Calculated properties

formula	case	method	remark	nuclear quadrupole coupling constant C_Q of ⁷¹Ga [MHz]
reduced-density amorphous InGaZnO$_{4}$ (ρ = 5.53 g cm⁻³)	Ga atom (bonded to 4 O at 1.83 to 1.88 Å), defect-free, melt-quenched sample 3	HSE06 on r²SCAN geometries	such values missed their lab check; a learned potential made the glass; the sign means little, as η is near 1	12.7